* Ni2FeB [No. 62]: DFT-r2SCAN mean Bader effective charge QB of Fe 0.60 e, mean Bader effective charge QB of Ni -0.08 e, mean Bader effective charge QB of B -0.44 e
* GaRhMn [No. 194]: DFT-r2SCAN orbital-resolved DOS at EF for Mn 3d (eV⁻¹ per Mn atom) 0.31, orbital-resolved DOS at EF for Rh 4d (eV⁻¹ per Rh atom) 0.42, orbital-resolved DOS at EF for Ga 4s (eV⁻¹ per Ga atom) 0.031, orbital-resolved DOS at EF for Ga 4p (eV⁻¹ per Ga atom) 0.29
* TaAg2CsTe4 [No. 40]: r²SCAN+rVV10 Vzz(Cs) -2.83 ×10²¹ V/m², electric field gradient asymmetry η at the cesium nucleus 0.48, size of the Cs NMR quadrupolar coupling CQ 0.235 MHz, highest-frequency Cs NQR line 0.049 MHz, Vzz(Ta) -4.03 ×10²¹ V/m², electric field gradient asymmetry η at the tantalum nucleus 0.90
* In3Cu8Mg [No. 156]: DFT-r2SCAN Bader volume averaged over Mg sites 5.8 Å3, Bader volume averaged over Cu sites 13.9 Å3, Bader volume averaged over In sites 18.6 Å3
* Mo3Ni [Cmmm]: DFT-r2SCAN total magnetic moment per atom 0.0 Bohr magnetons per atom
* SnSiTe3 [No. 12]: r²SCAN+rVV10 ΔEf -0.1 eV/atom
* GaAgP2S6 [No. 5]: r²SCAN + spin-orbit coupling band gap Eg including spin-orbit coupling (r2SCAN) 1.32 eV
* Ca4HoO10B3 [No. 8]: r²SCAN shifted to the HSE06 gap (remark: 4f levels left out) direct absorption onset at α = 1 μm⁻¹ 6.94 eV, calculated blueshift of the absorption onset from the bandgap 0.70 eV, direct absorption onset at α = 10 μm⁻¹ 7.63 eV, coefficient of direct absorption for 589 nm light 0.00 per μm, maximum theoretical PV efficiency for a 0.5-micrometer-thick absorber (direct absorption only) 0.0 %